formula, space group, case, theory, remark, result
glassy InGaZnO₄, -, "In atom (neighbours O at 2.04, 2.12, 2.12, 2.14 and 2.29 Å; nearest metal Zn at 2.97 Å; 4.86 Å from the defect) at an O vacancy (charge +1; the missing O was bonded to 3 In and 1 Ga; nearest metals In at 2.1 Å, In at 2.3 Å, Ga at 2.3 Å, In at 2.5 Å and Ga at 3.4 Å)", r²SCAN, a learned potential made the glass; it may ionize in a larger cell; this form is never the stable one in HSE06, net s spin on the atom (in its PAW sphere) 0.007 electrons; net p spin on the atom (in its PAW sphere) 0.001 electrons; net d spin on the atom (in its PAW sphere) 0.000 electrons
HfO2, Pca21, "Si on O's site, on the 4a site with 3 Hf + 1 O neighbours at a mean 2.21 Å", DD-RSH-CAM, -, transition level above valence band (+2/0) 4.75 eV; transition level below conduction band (+2/0) 2.35 eV; transition level above valence band (0/-2) 5.38 eV; transition level below conduction band (0/-2) 1.73 eV
diamond cubic Si, Fd-3m, "S on Si's site next to a vacancy of Si, net spin 0 μB at charge 0 and 1 μB at charge -1", HSE06, "the spin is unsure; the carrier changes its orbital on the way; such barriers missed their lab check, and real ones can be far lower", classical capture barrier from the configuration-coordinate curves (electron capture at charge 0) 0.02 eV; Marcus capture barrier (electron capture at charge 0) 0.01 eV
amorphous SiO₂ slab bearing 1.4 free OH groups per square nanometer, -, "one impact of a neutral 5 eV H atom, incident along the normal, aimed at a point 0.1 Å from the highest Si atom, on a line that passes 1.28 Å from O at the top and 1.96 Å from H 0.1 Å above the top, slab at 0 K, at the moment of the greatest force on the projectile", RPBE on r2SCAN geometries, "not checked against measurements; one trajectory, not a mean; a learned potential made the glass", potential energy (relative to the slab at rest and the projectile far away) 4.56 eV